DFT results

According to revPBE, Mg2AuAg [Fm-3m] (under biaxial strain of +1.5% in the (111) plane) (remark: doubtful) has an energy difference ΔE with respect to the unstrained lattice of 3.904 meV atom⁻¹.